DFT results

HSE06 hybrid DFT predicts that a complex of a H interstitial defect and F replacing N in wurtzite GaN (#186) (lowest-energy configuration for each charge state) (remark: the pair may not be bound; not checked against measurements) has a relaxation volume ΔV_rel of the +3 charge state, Fermi energy at the valence band edge of 13.4 Å^3, a ΔV_rel (q = +3, EF = EC) of 31.7 Å^3, a rate of change of the formation energy with equibiaxial tensile strain in (001), charge +3, Fermi level at the top of the valence band of -318 meV/%, a lowest slope of formation energy vs. tensile strain among defect orientations, uniaxial stress along [100], charge +3, Fermi level at the valence band maximum of -126 meV/% and a maximum strain derivative of the defect formation energy over orientations, uniaxial tension along [100], charge state +3, Fermi level at the VBM of -93 meV/%.
HSE06 hybrid DFT predicts that a complex of a B vacancy and O replacing N in cubic BN (lowest-energy configuration for each charge state) (remark: not checked against measurements) has a relaxation volume ΔV_rel of the -2 charge state, Fermi energy at the valence band edge of 2.0 Å^3, a ΔV_rel (q = -2, EF = EC) of 1.0 Å^3, a rate of change of the formation energy with equibiaxial tensile strain in (001), charge -2, Fermi level at the top of the valence band of -80 meV/%, a lowest slope of formation energy vs. tensile strain among defect orientations, uniaxial stress along [110], charge -2, Fermi level at the valence band maximum of -46 meV/% and a maximum strain derivative of the defect formation energy over orientations, uniaxial tension along [110], charge state -2, Fermi level at the VBM of -35 meV/%.
HSE06 hybrid DFT gives Si replacing Y in C-type O3Y2 (lowest-energy configuration for each charge state) (remark: not checked against measurements) a relaxation volume ΔV_rel of the -1 charge state, Fermi energy at the valence band edge of -0.1 Å^3, a ΔV_rel (q = -1, EF = EC) of -4.8 Å^3, a lowest (most negative or least positive) strain derivative of the formation energy among defect orientations, (001) biaxial tension, charge state -1, Fermi level at the valence band maximum of -20 meV/%, a (dE_f/dε_∥)_max over orientations, (001) biaxial strain, tension positive, q = -1, EF = E_VBM of 21 meV/%, a lowest slope of formation energy vs. tensile strain among defect orientations, uniaxial stress along [110], charge -1, Fermi level at the valence band maximum of -69 meV/% and a maximum strain derivative of the defect formation energy over orientations, uniaxial tension along [110], charge state -1, Fermi level at the VBM of 86 meV/%.
RPBE gives F on N's site in rock-salt ZrN (Fm-3m) (remark: not checked against measurements) a relaxation volume of 5.0 Å^3, a slope of the defect formation energy versus biaxial strain in the (001) plane (tensile positive) of -117 meV/% and a formation energy change per unit tensile strain under [100] uniaxial stress of -48 meV/%.
r2SCAN meta-GGA predicts that vanadium replacing Si in low quartz (O2Si) (lowest-energy configuration for each charge state) (remark: not checked against measurements) has a relaxation volume ΔV_rel of the +1 charge state, Fermi energy at the valence band edge of 4.4 Å^3, a ΔV_rel (q = +1, EF = EC) of 19.4 Å^3, a rate of change of the formation energy with equibiaxial tensile strain in (001), charge +1, Fermi level at the top of the valence band of -10 meV/%, a lowest slope of formation energy vs. tensile strain among defect orientations, uniaxial stress along [100], charge +1, Fermi level at the valence band maximum of -9 meV/% and a maximum strain derivative of the defect formation energy over orientations, uniaxial tension along [100], charge state +1, Fermi level at the VBM of 5 meV/%.
DD-r2SCAN gives F on O's site in wurtzite BeO (P63mc) (in its lowest form at each charge) (remark: not checked against measurements) a relaxation volume ΔV_rel of the +1 charge state, Fermi energy at the valence band edge of 1.9 Å^3, a ΔV_rel (q = +1, EF = EC) of 10.0 Å^3, a rate of change of the formation energy with equibiaxial tensile strain in (001), charge +1, Fermi level at the top of the valence band of 8 meV/% and a slope of defect formation energy vs. tensile strain, uniaxial stress along [100], charge +1, Fermi level at the valence band edge of 3 meV/%.
DD-r2SCAN predicts that Nb on Zr's site in monoclinic ZrO2 (P21/c) (in its lowest form at each charge) (remark: not checked against measurements) has a relaxation volume ΔV_rel of the -1 charge state, Fermi energy at the valence band edge of 2.6 Å^3 and a ΔV_rel (q = -1, EF = EC) of 2.3 Å^3.
HSE06 hybrid DFT gives a complex of a H interstitial defect and Si replacing Hf in monoclinic HfO2 (lowest-energy configuration for each charge state) (remark: not checked against measurements) a relaxation volume ΔV_rel of the -1 charge state, Fermi energy at the valence band edge of 8.6 Å^3, a ΔV_rel (q = -1, EF = EC) of 8.5 Å^3, a rate of change of the formation energy with equibiaxial tensile strain in (001), charge -1, Fermi level at the top of the valence band of -113 meV/% and a slope of defect formation energy vs. tensile strain, uniaxial stress along [100], charge -1, Fermi level at the valence band edge of -105 meV/%.
DD-r2SCAN gives a complex of a F interstitial defect and the vacancy in Si-I (lowest-energy configuration for each charge state) (remark: the spin is unsure) a relaxation volume ΔV_rel of the -1 charge state, Fermi energy at the valence band edge of -1.0 Å^3, a ΔV_rel (q = -1, EF = EC) of 1.8 Å^3, a rate of change of the formation energy with equibiaxial tensile strain in (001), charge -1, Fermi level at the top of the valence band of 8 meV/%, a lowest slope of formation energy vs. tensile strain among defect orientations, uniaxial stress along [110], charge -1, Fermi level at the valence band maximum of -29 meV/% and a maximum strain derivative of the defect formation energy over orientations, uniaxial tension along [110], charge state -1, Fermi level at the VBM of 36 meV/%.
RPBE predicts that Ru on Co's site in Co (Fm-3m) (remark: this method missed its lab check) has a relaxation volume of 3.7 Å^3, a slope of the defect formation energy versus biaxial strain in the (111) plane (tensile positive) of -64 meV/% and a formation energy change per unit tensile strain under [100] uniaxial stress of -12 meV/%.
r2SCAN meta-GGA predicts that Al on Ga's site next to a vacancy of Ga in zinc-blende GaAs (F-43m) (in the lowest form on its migration path) (remark: a rival form or path lies close; this method missed its lab check) has a relaxation volume ΔV_rel of the -3 charge state, Fermi energy at the valence band edge of -13.0 Å^3 and a ΔV_rel (q = -3, EF = EC) of -66.2 Å^3.
HSE06 hybrid DFT gives interstitial Ta in 4H-SiC (P63mc) (in its lowest form at each charge) (remark: not checked against measurements) a relaxation volume ΔV_rel of the +2 charge state, Fermi energy at the valence band edge of 17.8 Å^3, a ΔV_rel (q = +2, EF = EC) of 18.6 Å^3, a rate of change of the formation energy with equibiaxial tensile strain in (001), charge +2, Fermi level at the top of the valence band of -471 meV/%, a lowest slope of formation energy vs. tensile strain among defect orientations, uniaxial stress along [100], charge +2, Fermi level at the valence band maximum of -200 meV/% and a maximum strain derivative of the defect formation energy over orientations, uniaxial tension along [100], charge state +2, Fermi level at the VBM of -179 meV/%.
r2SCAN meta-GGA gives off-center F on Ru's site in tetragonal Al3Ru2 (#139) a relaxation volume V_rel calculated with a supercell of 245 lattice sites of 4.3 Å^3, a shortest defect–Al distance of 1.81 Å, a F defect-atom offset from the site center, Δr of 1.30 Å and a net atomic charge of the F defect atom from Bader analysis of -1.09 e.
HSE06 hybrid DFT gives F on O's site next to a vacancy of O in α-Al2O3 (R-3c) (in the lowest form on its migration path) (remark: a rival form or path lies close; not checked against measurements) a relaxation volume ΔV_rel of the +1 charge state, Fermi energy at the valence band edge of -0.1 Å^3 and a ΔV_rel (q = +1, EF = EC) of 8.1 Å^3.
HSE06 hybrid DFT gives Hf replacing La in A-type La2O3 (lowest-energy configuration for each charge state) (remark: not checked against measurements) a relaxation volume ΔV_rel of the +1 charge state, Fermi energy at the valence band edge of -0.4 Å^3, a ΔV_rel (q = +1, EF = EC) of 0.5 Å^3, a rate of change of the formation energy with equibiaxial tensile strain in (001), charge +1, Fermi level at the top of the valence band of 143 meV/%, a lowest slope of formation energy vs. tensile strain among defect orientations, uniaxial stress along [100], charge +1, Fermi level at the valence band maximum of 20 meV/% and a maximum strain derivative of the defect formation energy over orientations, uniaxial tension along [100], charge state +1, Fermi level at the VBM of 26 meV/%.
DD-r2SCAN gives a Ti vacancy in anatase O2Ti (lowest-energy configuration for each charge state) (remark: not checked against measurements) a relaxation volume ΔV_rel of the -4 charge state, Fermi energy at the valence band edge of 3.4 Å^3, a ΔV_rel (q = -4, EF = EC) of 4.4 Å^3, a rate of change of the formation energy with equibiaxial tensile strain in (001), charge -4, Fermi level at the top of the valence band of -388 meV/% and a slope of defect formation energy vs. tensile strain, uniaxial stress along [100], charge -4, Fermi level at the valence band edge of -156 meV/%.